MnNi₇ in R-3m, cell parameters taken from MnPd₇ | r2SCAN | magnetization M 0.6 Bohr magnetons per atom